Crystal, Space group, System, lab value, Method, Remark, Result
Zn₁₁Sr, "I4₁/amd, No. 141", "zinc-site cadmium (site 1 of 3), site fraction 1/22", -, DFT-PBEsol, -, electronic density of states near the Fermi level (within about 0.4 eV) 0.195 states/eV per atom
PbO₂, "Pnma, No. 62", "lead-site tungsten, site fraction 1/8", -, DFT-PBEsol, -, electronic density of states near the Fermi level (within about 0.4 eV) 0.141 states/eV per atom
La3MnGaS7, P63, "neutral H interstitial, 24-atom cell", -, MGGAC, not the ground state, total spin magnetic moment of the cell 8.998 Bohr magnetons; maximum spin magnetic moment on a single atom 4.275 Bohr magnetons
InPd₂Ti₂Sb, "Fdd2, No. 43", "neutral antisite palladium on the indium sublattice, supercell size: 24 atoms", -, DFT-PBEsol, doubtful, total spin magnetic moment of the cell 0.318 Bohr magnetons; maximum spin magnetic moment on a single atom 0.066 Bohr magnetons
IrB, "P4/nmm, No. 129", "(100)-oriented surface, d_slab = 8.5 Å", -, DFT-r2SCAN, -, mean NN distance 2.021 Å; separation of the film's two opposite outermost atomic planes 7.102 Å; shortest interatomic distance d_min 1.942 Å
Zn₈Ag₃Sc, "P3m1, No. 156", -, -, r2SCAN-L, -, electronic density of states near the Fermi level (within about 0.4 eV) 0.355 states/eV per atom
Ga₃Ta₂Hf₃, "P6₃/mcm, No. 193", "gallium-site germanium, site fraction 1/12", -, MS0, doubtful: it includes the strain energy of another functional's geometry, substitution energy -0.71 eV
Ag₅PdBa₆, "Cmmm, No. 65", "(010)-oriented surface, d_slab = 16.7 Å", -, DFT-r2SCAN, -, mean NN distance 3.360 Å; separation of the film's two opposite outermost atomic planes 14.22 Å; shortest interatomic distance d_min 3.241 Å
Zn₉Cu₃Mg, "P1̄, No. 2", "neutral copper vacancy (next to 2 Cu and 8 Zn), 26-atom simulation cell, with respect to the elemental phases", -, DFT-HSE06, doubtful: it includes the strain energy of another functional's geometry, formation energy 0.51 eV
Zn₅Pd₆Hf, "Cmmm, No. 65", -, -, vdW-DF3-opt1, doubtful: it includes the strain energy of another functional's geometry, formation energy from the elements -0.61 eV/atom
AuNi₃O, "Pm3̄m, No. 221", "oxygen-site nitrogen, site fraction 1/7", -, DFT-r2SCAN, -, electronic density of states near the Fermi level (within about 0.4 eV) 1.156 states/eV per atom
FeLaF₆, "Fm3̄m, No. 225", "(001)-oriented surface, d_slab = 8.5 Å", -, DFT-PBEsol, -, maximum spin magnetic moment on a single atom 3.888 Bohr magnetons
NbTa₂CrC₄, "R3m, No. 160", "niobium-site tungsten, site fraction 1/4", -, DFT-r2SCAN, -, lattice constant a 3.134 Å; unit cell dimension c 29.94 Å; average distance from the dopant site to its 6 nearest neighbors 2.194 Å; relative variation of the volume per atom -0.531 %
Al₆Cu₆Ti, "C2/m, No. 12", "aluminum-site lead (site 2 of 3), site fraction 1/12", -, DFT-HSE06, -, electronic density of states near the Fermi level (within about 0.4 eV) 0.231 states/eV per atom
ZnSe, "Pmmn, No. 59", "(100)-oriented surface, d_slab = 6.0 Å", ZnSe (F-43m): ionisation energy = 6.7 eV (sum of band gap and electron affinity), DFT-HSE06, -, ionization potential 6.49 eV
CrGdO₄ zircon, -, "(110)-oriented surface, d_slab = 5.1 Å", -, MACE-MPA-0 (machine-learned potential), -, E_surf 0.72 J/m²
Mg3LaAl8, P3, "neutral Mg-on-Al antisite (site 2 of 4), 36-atom cell", -, WC, -, electronic density of states near the Fermi level (within about 0.4 eV) 0.436 states/eV per atom
SnSiGe2, Imm2, "(110) surface, 11.8 Å film, hydrogen-capped", -, SevenNet-0 (machine-learned potential), -, excess energy per unit surface area vs. the bulk and free H₂ molecules 0.147 J/m²
ThSi2-type YSi2, I41/amd, "V substituting for Y, 1 in 10", -, DFT-PBEsol, -, substitution energy 3.04 eV
PtSnS₃Te, "P3m1, No. 156", "sulfur-site bromine (site 2 of 3), site fraction 1/12", -, revTPSS, -, electronic density of states near the Fermi level (within about 0.4 eV) 0.428 states/eV per atom
CaCuPtO4, Imma, "F substituting for O (4-fold site), 1 in 16", -, LDA+U, -, total spin magnetic moment of the cell 3 Bohr magnetons; maximum spin magnetic moment on a single atom 0.571 Bohr magnetons
Ta₂TiGe₂, "P4/mbm, No. 127", "(100)-oriented surface, d_slab = 6.7 Å", -, HSEsol, -, electronic density of states near the Fermi level (within about 0.2 eV) 0.680 states/eV per atom
Cu₃AgRu₂, "Amm2, No. 38", "(010)-oriented surface, d_slab = 7.5 Å", -, HISS, doubtful: it includes the strain energy of another functional's geometry, E_surf 1.29 J/m²
TiZrN₂, "P4mm, No. 99", "zirconium-site molybdenum (site 4 of 4), 12.5% Mo doping", -, DFT-HSE06, -, electronic density of states near the Fermi level (within about 0.4 eV) 0.314 states/eV per atom